Calculated properties

When HfSiC2 (P-4m2) (on the lattice of MoSiC2) is calculated with GGA-PBE, the avg. NN distance r_NN is 1.930 Å and the mean bond length between the Hf site and its 4 nearest neighbours is 2.094 Å.

When Ga5InSe4S2 (Cm, No. 8) is calculated with PBE+D3(BJ), the unit-cell edge length a is 16.03 Å, the lattice parameter b is 3.766 Å, the c is 11.82 Å, the theoretical density is 4.786 g/cm^3, the avg. NN distance r_NN is 2.432 Å and the interaxial angle β in the conventional cell is 124.9 deg.

When PtZnO3 (Cmcm, No. 63) is calculated with SevenNet-l3i5 (machine-learned potential), the volume is 10.8 Å^3/atom.

We ran SevenNet-l3i5 (machine-learned potential) on Pd3CoSi4 (P4mm, No. 99) and found that its lowest q = 0 optical phonon frequency ν_opt (minus sign if imaginary) is 68.23 1/cm.

We ran PBE0@PBE on hafnium orthosilicate (F-43m, No. 216) and found that its calculated direct gap E_g,dir is 7.126 eV.

When Ba2SbNbO6 (Amm2, No. 38) is calculated with r²SCAN, the E_form is -2.68 eV atom⁻¹.

When ZrSrO2Te (P4/mmm, No. 123) is calculated with r2SCAN+D3(BJ) (remark: without LO-TO splitting), the top zone-centre optical mode is 331 1/cm.

We ran GGA-PBEsol on TaScBa2O6 (Pmm2, No. 25) (-3% biaxial strain in the (010) plane) and found that its E(ε) − E(0) is 31.77 meV/atom and its average in-plane normal stress (+ tensile, − compressive) is -12.98 GPa.

When PbBaF4 (P4/nmm, No. 129) is calculated with PBE+D3(BJ), the E_form is -3.13 eV atom⁻¹.

When Al2PSb (R3m, No. 160) is calculated with GGA-PBEsol, the volume is 24.6 Å^3/atom.

When Pb2SeTe (P4/mmm, No. 123) (-0.75% uniaxial strain along [110]) is calculated with GFN1-xTB (tight binding), the lowest q = 0 optical phonon frequency ν_opt (minus sign if imaginary) is -76.01 1/cm.

We ran r²SCAN on Sn3V10Si3 (P-62m, No. 189) (-2.4% biaxial strain in the (10-10) plane) and found that its volume is 14.5 Å^3/atom.

When B2 YMg (Pm-3m, No. 221) (started as CsCl type) is calculated with revPBE, the electronic DOS in a window of about ±0.4 eV centered on the Fermi energy is 1.073 states/eV per atom.

When Cu2SrSb2 (P4/nmm, No. 129) (+1% biaxial strain in the (001) plane, other dimensions held) is calculated with r²SCAN, the electronic DOS in a window of about ±0.2 eV centered on the Fermi energy is 0.304 states/eV per atom, the E(ε) − E(0) is 1.830 meV/atom and the average in-plane normal stress (+ tensile, − compressive) is 1.412 GPa.

When SnHf2O6 (I4/mmm, No. 139) is calculated with GGA-PBEsol, the volume is 10.7 Å^3/atom.

When InCu2ScO4 (C2/m, No. 12) is calculated with GGA-PBEsol (remark: doubtful), the m_h* (harmonic average over directions) is 3.308 m0.

When AlInO3 (P63/mmc, No. 194) (+0.5% uniaxial strain along [0001]) is calculated with GGA-PBEsol, the static dielectric constant κ is 10.4.

We ran MACE-MPA-0 (machine-learned potential) on B6N5P (Cm, No. 8) (-1.2% biaxial strain in the (001) plane) and found that its E(ε) − E(0) is 3.442 meV/atom and its average in-plane normal stress (+ tensile, − compressive) is -6.673 GPa.

When Pt3NiSi4 (Pm, No. 6) (+2.4% biaxial strain in the (001) plane) is calculated with r2SCAN+rVV10, the electronic DOS in a window of about ±0.2 eV centered on the Fermi energy is 0.239 states/eV per atom.

When a freestanding sheet of germanium monoselenide (+2.4% uniaxial strain along a shortest lattice vector, other dimensions held) is calculated with WC, the CBM depth below vacuum is 3.60 eV.

When 2H-carborundum (-1.5% uniaxial strain along [11-20]) is calculated with GW (G₀W₀@PBE), the calculated E_gap is 2.97 eV. Experimentally, unstrained SiC (2H, P63mc) has a band gap of 3.2 eV.

When TaSi3C4 (P3m1, No. 156) (+1.6% uniaxial strain along [11-20], other dimensions held) is calculated with GFN1-xTB (tight binding), the electronic DOS in a window of about ±0.4 eV centered on the Fermi energy is 0.260 states/eV per atom.

When Ni2FeCo (P4mm, No. 99) (+1% uniaxial strain along [001]) is calculated with GGA-PBE, the electronic DOS in a window of about ±0.2 eV centered on the Fermi energy is 0.997 states/eV per atom, the mean carrier speed at the Fermi energy is 2.882 10⁵ m/s, the DOS spin polarization near E_F is -65.35 %, the largest atomic spin magnetic moment is 2.616 μB, the E(ε) − E(0) is 0.506 meV/atom and the σ_uniaxial (tensile > 0) is 1.702 GPa.

We ran HSEsol on SrTiO3 (P4mm) and found that its calculated E_gap is 3.30 eV. In the lab, SrTiO3 (perovskite) shows a band gap of 3.2 eV (n-type anode, band-gap light photon energy).